Calculated properties

Q: What does r2SCAN+rVV10 give for the reaction Al-N + H2 → Al-H + H-N of one molecule with one Al-N bond in amorphous phase of Al3O3N (at one 1.85 Å bond picked as typical, with the attacked Al bonded to 2 O and 2 N, and the leaving N to 4 Al at angles of 85°, 107° and 125° to the bond, at the transition state) (remark: a learned potential made the glass; other bonds change too; the attacked bond doesn't fully break)?
A: The imaginary wavenumber ν̃‡ with the spectator glass atoms fixed is 300 1/cm, the distance between the attacked Al and the leaving N is 2.01 Å, the distance of the molecule's attacking hydrogen atom from the attacked aluminum atom is 2.29 Å, the interatomic distance between the reacting molecule's attacking H and the migrating H is 1.12 Å and the interatomic distance between the departing N and the migrating H is 1.19 Å.

Task: estimate the r2SCAN+rVV10 result for the reaction W-O + NH3 → W-NH2 + H-O of one molecule with one W-O bond in amorphous WO3 (at one 1.83 Å bond picked for a low product, with the attacked W bonded to 6 O, and the leaving O to 2 W at an angle of 112° to the bond, at the transition state) (remark: a learned potential made the glass; other bonds change too; its cells are open ones, with large voids; the attacked bond doesn't fully break).
Answer: imaginary wavenumber ν̃‡ with the spectator glass atoms fixed 1037 1/cm, distance between the attacked W and the leaving O 2.02 Å, distance between the attacked W and the N of the molecule 2.08 Å, distance between the N of the molecule and the transferred H 1.45 Å and interatomic distance between the departing O and the migrating H 1.11 Å

Task: estimate the r2SCAN+rVV10 result for the reaction Si-Si + H2 → Si-H + H-Si of one molecule with one Si-Si bond in Si-rich a-SiN:H with 13 at.% H (Si52N56H16 model) (at one 2.6 Å bond picked for a low transition state, with the attacked Si bonded to 2 N and 2 Si, and the leaving Si to 1 N and 3 Si at angles of 109°, 112° and 126° to the bond, at the transition state) (remark: the glass is a bond-switching model; other bonds change too).
Answer: imaginary wavenumber ν̃‡ with the spectator glass atoms fixed 1147 1/cm, Si–Si distance between the attacked center and the leaving atom 2.92 Å, distance of the molecule's attacking hydrogen atom from the attacked silicon atom 1.72 Å, interatomic distance between the reacting molecule's attacking H and the migrating H 1.04 Å and interatomic distance between the departing Si and the migrating H 1.94 Å

Task: estimate the r2SCAN+rVV10 result for the reaction Si-O + NH3 → Si-NH2 + H-O of one molecule with one Si-O bond in borosilicate glass with a 4:15 molar ratio of boron to silicon (model composition Si30B8O72) (at the top of the reaction barrier for one typical 1.61 Å bond, first shell of attacked Si: 4 O, of departing O: 2 Si, starting angle at O 153°) (remark: the glass is a bond-switching model).
Answer: imaginary wavenumber ν̃‡ with the spectator glass atoms fixed 480 1/cm, distance between the attacked Si and the leaving O 2.37 Å, distance between the attacked Si and the N of the molecule 1.82 Å, distance between the N of the molecule and the transferred H 1.25 Å and interatomic distance between the departing O and the migrating H 1.21 Å

Q: What does r2SCAN+rVV10 give for the reaction Ge-Ge + NH3 → Ge-NH2 + H-Ge of one molecule with one Ge-Ge bond in amorphous phase of GeSe (at one 2.6 Å bond picked as typical, with the attacked Ge bonded to 3 Se and 1 Ge, and the leaving Ge to 2 Se and 1 Ge at angles of 94° and 103° to the bond, at the transition state) (remark: a learned potential made the glass; the attacked bond doesn't fully break)?
A: The imaginary wavenumber ν̃‡ with the spectator glass atoms fixed is 1064 1/cm, the Ge–Ge distance between the attacked center and the leaving atom is 2.54 Å, the distance between the attacked Ge and the N of the molecule is 1.93 Å, the distance between the N of the molecule and the transferred H is 1.67 Å and the interatomic distance between the departing Ge and the migrating H is 1.64 Å.

Q: What does r2SCAN+rVV10 give for the reaction Si-OH + CH3OH → Si-OCH3 + H2O of one molecule with one Si-OH bond in amorphous SiO2 containing one OH for every six silicon atoms (simulated as Si36O75H6) (at one 1.61 Å bond picked for a low transition state, with the attacked Si bonded to 4 O, and the leaving O to 1 H and 1 Si at an angle of 120° to the bond, at the transition state) (remark: the glass is a bond-switching model)?
A: The imaginary wavenumber ν̃‡ with the spectator glass atoms fixed is 833 1/cm, the distance between the attacked Si and the leaving O is 1.93 Å, the distance between the attacked Si and the O of the molecule is 1.74 Å, the distance between the O of the molecule and the transferred H is 1.13 Å and the interatomic distance between the departing O and the migrating H is 1.31 Å.

Task: estimate the r2SCAN+rVV10 result for the reaction Si-CH3 + CH3OH → Si-OCH3 + CH4 of one molecule with one Si-CH3 bond in porous organosilicate glass (SiCOH) with two methyl groups to three Si (modelled as Si27C18O45H54) (at one 1.85 Å bond picked for a low product, with the attacked Si bonded to 3 O and 1 C, and the leaving C to 3 H and 1 Si at angles of 111°, 111° and 112° to the bond, at the transition state) (remark: the glass is a bond-switching model).
Answer: imaginary wavenumber ν̃‡ with the spectator glass atoms fixed 960 1/cm, distance between the attacked Si and the leaving C 2.19 Å, distance between the attacked Si and the O of the molecule 1.89 Å, distance between the O of the molecule and the transferred H 1.29 Å and interatomic distance between the departing C and the migrating H 1.30 Å

Q: What does r2SCAN+rVV10 give for the reaction Sn-O + H2 → Sn-H + H-O of one molecule with one Sn-O bond in amorphous phase of ZnSnO3 (at one 1.96 Å bond picked for a low product, with the attacked Sn bonded to 5 O, and the leaving O to 1 Sn and 2 Zn at angles of 110° and 112° to the bond, at the transition state) (remark: a learned potential made the glass; other bonds change too; reducing the cations instead may be far more favourable; the attacked bond doesn't fully break)?
A: The imaginary wavenumber ν̃‡ with the spectator glass atoms fixed is 129 1/cm, the distance between the attacked Sn and the leaving O is 2.00 Å, the distance of the molecule's attacking hydrogen atom from the attacked tin atom is 2.39 Å, the interatomic distance between the reacting molecule's attacking H and the migrating H is 0.78 Å and the interatomic distance between the departing O and the migrating H is 1.83 Å.

Q: What does r2SCAN+rVV10 give for the reaction Si-O + H2S → Si-SH + H-O of one molecule with one Si-O bond in BPSG with an atomic ratio B:P:Si = 3:2:14 (modeled as Si28B6P4O75) (at the top of the reaction barrier for one typical 1.62 Å bond, first shell of attacked Si: 4 O, of departing O: 2 Si, starting angle at O 136°) (remark: the glass is a bond-switching model)?
A: The imaginary wavenumber ν̃‡ with the spectator glass atoms fixed is 909 1/cm, the distance between the attacked Si and the leaving O is 1.97 Å, the distance between the attacked Si and the S of the molecule is 2.20 Å, the distance between the S of the molecule and the transferred H is 1.55 Å and the interatomic distance between the departing O and the migrating H is 1.28 Å.

Task: estimate the r2SCAN+rVV10 result for the reaction Ge-O + NH3 → Ge-NH2 + H-O of one molecule with one Ge-O bond in amorphous phase of GeO2 (at one 1.76 Å bond picked as typical, with the attacked Ge bonded to O at 1.76, O at 1.76, O at 1.76 and O at 1.77 Å, and the leaving O to 2 Ge at an angle of 126° to the bond, at the transition state) (remark: a learned potential made the glass; the highest of 2 saddles; a higher saddle may lie on the way).
Answer: imaginary wavenumber ν̃‡ with the spectator glass atoms fixed 247 1/cm, distance between the attacked Ge and the leaving O 3.18 Å, distance between the attacked Ge and the N of the molecule 1.88 Å, distance between the N of the molecule and the transferred H 1.25 Å and interatomic distance between the departing O and the migrating H 1.23 Å